First-principles data

amorphous InGaZnO4 (a-InGaZnO4), Ga atom (bonded to 4 O; 3.07 Å from the defect) at interstitial H (charge -1; as H on metal; nearest metals Ga at 1.7 Å, Zn at 1.7 Å, Zn at 2.8 Å, Ga at 3.1 Å and Zn at 3.2 Å) by HSE06 on r2SCAN geometries (remark: such values missed their lab check; a learned potential made the glass; usually not the lowest form at this charge) => ⁷¹Ga quadrupole coupling constant (C_Q) 18.8 MHz